intermetallic La<sub>2</sub>Ag<sub>4</sub>Zn<sub>3</sub>Al (P-4m2) was studied in r2SCAN meta-GGA, where its number of electrons in occupied 5d states per La atom equals 2.4, its occupied La 5d band center relative to the Fermi level equals -1.97 eV, its number of electrons in occupied 4f states per La atom equals 0.2, its occupied La 4f band center relative to the Fermi level equals -1.48 eV, its number of electrons in occupied 4d states per Ag atom equals 9.8 and its occupied Ag 4d band center relative to the Fermi level equals -5.23 eV.

Within r²SCAN+U, Ac<sub>3</sub>Ni<sub>2</sub>ScO<sub>9</sub> (actinium nickel scandium oxide) (P-3m1) is found to have a number of electrons in occupied 3d states per Ni atom of 8.0, an occupied Ni 3d band center relative to the Fermi level of -3.54 eV, a number of electrons in occupied 3d states per Sc atom of 1.2, an occupied Sc 3d band center relative to the Fermi level of -3.31 eV, a number of electrons in occupied 6d states per Ac atom of 1.0 and an occupied Ac 6d band center relative to the Fermi level of -3.09 eV.

Within r²SCAN+rVV10, BiIn3Te4 (Immm) is found to have a number of electrons in occupied 6s states per Bi atom of 1.9, an occupied Bi 6s band center relative to the Fermi level of -11.16 eV, a number of electrons in occupied 6p states per Bi atom of 2.7, an occupied Bi 6p band center relative to the Fermi level of -3.60 eV, a number of electrons in occupied 5s states per In atom of 1.5 and an occupied In 5s band center relative to the Fermi level of -4.57 eV.

Within r²SCAN+rVV10, BaPt2Sb2 (C2/m) is found to have a number of electrons in occupied 5p states per Ba atom of 6.0, an occupied Ba 5p band center relative to the Fermi level of -13.62 eV, a number of electrons in occupied 5d states per Pt atom of 9.2, an occupied Pt 5d band center relative to the Fermi level of -3.36 eV, a number of electrons in occupied 5s states per Sb atom of 1.7 and an occupied Sb 5s band center relative to the Fermi level of -9.67 eV.

Within r2SCAN meta-GGA, La<sub>2</sub>RhPdP<sub>2</sub> (lanthanum rhodium palladium phosphide) (P-6m2) is found to have a number of electrons in occupied 5d states per La atom of 2.0, an occupied La 5d band center relative to the Fermi level of -2.73 eV, a number of electrons in occupied 4f states per La atom of 0.2, an occupied La 4f band center relative to the Fermi level of -1.80 eV, a number of electrons in occupied 4d states per Rh atom of 8.4 and an occupied Rh 4d band center relative to the Fermi level of -2.34 eV.

Within r²SCAN+rVV10, C<sub>10</sub>H<sub>16</sub>Cu<sub>2</sub>I<sub>2</sub>NP (P-1) is found to have a number of electrons in occupied 2p states per N atom of 3.4, a VBM-referenced center of mass of the occupied N 2p partial DOS of -5.66 eV, a number of electrons in occupied 1s states per H atom of 0.7, a VBM-referenced center of mass of the occupied H 1s partial DOS of -6.20 eV, a number of electrons in occupied 3d states per Cu atom of 9.8 and a VBM-referenced center of mass of the occupied Cu 3d partial DOS of -1.51 eV.

Within r2SCAN meta-GGA, Sc<sub>4</sub>InN<sub>3</sub> (scandium indium nitride) (P6<sub>3</sub>/mmc) is found to have a number of electrons in occupied 3d states per Sc atom of 1.5, an occupied Sc 3d band center relative to the Fermi level of -3.23 eV, a number of electrons in occupied 5s states per In atom of 1.2, an occupied In 5s band center relative to the Fermi level of -5.26 eV, a number of electrons in occupied 5p states per In atom of 2.3 and an occupied In 5p band center relative to the Fermi level of -2.37 eV.

intermetallic LaSnBi (Cmcm) was studied in r²SCAN+rVV10, where its number of electrons in occupied 5p states per Sn atom equals 2.7, its occupied Sn 5p band center relative to the Fermi level equals -2.04 eV, its number of electrons in occupied 6s states per Bi atom equals 1.7, its occupied Bi 6s band center relative to the Fermi level equals -10.73 eV, its number of electrons in occupied 6p states per Bi atom equals 3.2 and its occupied Bi 6p band center relative to the Fermi level equals -2.40 eV.